DFT results

Within r2SCAN+rVV10//rev-vdW-DF2, I atom transfer from adsorbed SiI4 to the Si-terminated CoSi2(111) surface, leaving SiI3* (remark: not checked against measurements) is found to have a reaction energy (each species adsorbed separately) of -1.77 eV.
the decomposition of surface-bound BF3 to surface-bound BF2 and fluorine adatom on Mo(111) was studied in r2SCAN+rVV10//rev-vdW-DF2 (remark: not checked against measurements), where its reaction energy (each species adsorbed separately) equals 0.24 eV.
The reaction Zn-O + H2O → Zn-OH + H-O of one molecule with one Zn-O bond in amorphous-phase InGaZnO4 (at one 1.98 Å bond picked as typical, with the attacked Zn bonded to 4 O, and the leaving O to 3 Zn and 1 In at angles of 86°, 109° and 114° to the bond) was studied in r2SCAN+rVV10 (remark: this method missed its lab check on reaction energies; a learned potential made the glass; other bonds change too; the search is unsure in glasses with a metal; the molecule falls apart with no barrier; includes a lasting rearrangement of the glass), where its reaction energy (from the free gas and the empty glass, negative if favourable) equals 0.69 eV.
Within r2SCAN+rVV10//rev-vdW-DF2, the reaction SiCl2I* → SiCl2* + I* on Si/Ti-terminated C54-TiSi2(131) (axes a < b < c) (remark: not checked against measurements) is found to have a reaction energy (each species adsorbed separately) of -1.18 eV.